Calculations on the (001) BaSb₂ surface (space group P2₁/m) (top layer half a plane of Ba, then Sb) with r²SCAN+rVV10 yield a mean surface energy γ of 0.72 J m-2 and a mean direction-averaged surface stress (tensile positive) of 0.0 N/m.
Calculations on the (100) TiW₃ surface (space group Fm3̄m) (top layer 2 W, then TiW and, on the other side, top layer TiW, then 2 W) with r2SCAN yield a mean surface energy γ of 3.73 J m-2 and a mean direction-averaged surface stress (tensile positive) of 1.5 N/m.
Calculations on the (001) surface of Sc2Mg2PtAuZn2 (space group P-4m2) (ending in AuZn over ScMg and, on the other side, ending in ScMg over PtZn) with r2SCAN yield a mean surface energy γ of 1.40 J m-2 and a mean direction-averaged surface stress (tensile positive) of 1.5 N/m.
With r²SCAN+rVV10, we obtain for the (101̄1) Sn₅Te₆ surface (space group R3̄m) (top layer Te, then Te, Sn and Sn and, on the other side, top layer Te, then Te, Sn and Te) a mean surface energy γ of 0.48 J m-2 and a mean direction-averaged surface stress (tensile positive) of 0.5 N/m.
With r2SCAN, we obtain for the (101̄0) YAl₂Ge₂ surface (space group P3̄m1) (top layer Y, then AlGe and, on the other side, top layer AlGe, then AlGe) a mean surface energy γ of 0.98 J m-2 and a mean direction-averaged surface stress (tensile positive) of 0.7 N/m.
Calculations on the (100) TiCoPtZn surface (space group F4̄3m) (top layer CoPt, then TiZn and, on the other side, top layer TiZn, then CoPt) with r2SCAN yield a mean surface energy γ of 2.49 J m-2 and a mean direction-averaged surface stress (tensile positive) of 2.8 N/m.
Calculations on the (111) GaV₄S₈ surface (space group F4̄3m) (top layer V, then 3 S and, on the other side, top layer Ga, then S) with r2SCAN yield a mean surface energy γ of 0.69 J m-2 and a mean direction-averaged surface stress (tensile positive) of -0.6 N/m.
With r2SCAN, we obtain for the (100) surface of ZnBeSe2 (space group Pmc21) (ending in BeSe over ZnSe and, on the other side, ending in ZnSe over BeSe) a mean surface energy γ of 0.40 J m-2 and a mean direction-averaged surface stress (tensile positive) of 0.3 N/m.